DFT results

- rhombohedral ordered In0.5Al0.5N in R3m, -3% (0001) biaxial strain: r2SCAN+rVV10 hole mass (harmonic mean over directions) 0.421 m_e
- trigonal CaZn2P2 in P-3m1, under uniaxial strain of -3% in the [0001] direction: LDA (VWN) hole mass (harmonic mean over directions) 0.231 m_e
- CdZnSSe in R3m: PW91 hole mass (harmonic mean over directions) 0.243 m_e
- tetragonal ordered Ga0.25Al0.75N in I-42m: GLLB-SC (remark: doubtful) hole mass (harmonic mean over directions) 0.684 m_e